DFT results

Compound & Case & Functional & Remark & Workfunction [eV] \\
\hline
ZrTiSe4 & sheet & MS2 & - & 5.39 \\
CdSnS3 & sheet & PBEsol & doubtful & 6.60 \\
FeBr2 (ferrous bromide) & sheet, in-plane strain: +1%, biaxial & PBE & - & 5.17 \\
HfVSe4 & sheet & LDA & - & 5.50 \\
FeNiO4 & sheet & LDA & - & 7.75 \\
MoS2 (molybdenum(IV) sulfide) & sheet & r2SCAN & - & 6.00 \\
NbSSe & sheet, in-plane strain: +0.5%, biaxial & PBE & doubtful & 5.65 \\
Zr2MoTiSe8 & sheet & WC & - & 5.17 \\
MoSnS2Se2 & sheet & PBEsol & - & 5.39 \\
MoReS3Se & sheet, -0.75% uniaxial strain along a shortest lattice vector & LDA & doubtful & 4.59 \\
RuPd4AlI2 & sheet, in-plane strain: +1%, biaxial & PBEsol & - & 4.79 \\
LaTe3 (lanthanum tritelluride) & sheet, in-plane strain: +0.5%, biaxial & PBE & - & 5.14 \\
TiTe2 (titanium ditelluride) & sheet & LDA & - & 5.02 \\
MnCl3 & sheet & PBE & - & 6.48 \\
VSSe & sheet, in-plane strain: +1%, biaxial & LDA & doubtful & 5.52 \\
WZrS4 & sheet & PBE & - & 6.03 \\
TiSSe & sheet, on the lattice of ReSSe & PBE & doubtful & 5.07 \\
GeSc2Te4 & sheet & PBEsol & - & 4.90 \\
W2NbS5Se & sheet & PBE & doubtful & 5.53 \\
TiReS4 & sheet & PBE & - & 5.79 \\
CdFePBr & sheet & HSE06 & not the ground state; doubtful: this k-mesh is coarse for a metal & 5.37 \\
WMoTe2S2 & sheet & optB88-vdW & - & 4.72 \\
Ge (germanium) & sheet & PBE & - & 4.73 \\
CoC2N2S2 & sheet & PBEsol & - & 4.80 \\
TaWSe4 & sheet & r2SCAN & - & 5.45 \\
HfSnSe2Te2 & sheet, in-plane strain: -1%, biaxial & PBE & doubtful & 5.17 \\
Re2SSe3 & sheet & PW91 & doubtful & 4.17 \\
VPtS2Se2 & sheet, with the lattice vectors of VSnS2Se2 & LDA & - & 5.80 \\
Y3Se4 & sheet & rSCAN & doubtful & 5.25 \\
VHfS2Se2 & sheet & WC & doubtful & 5.41 \\
Fe2STe & sheet, uniaxial ΔL/L0 = +1.2% along the in-plane direction orthogonal to a shortest lattice vector & MS2 & doubtful & 4.41 \\
GeSb2Se4 & sheet, in-plane strain: +3.6%, biaxial & optB86b-vdW & doubtful & 5.24 \\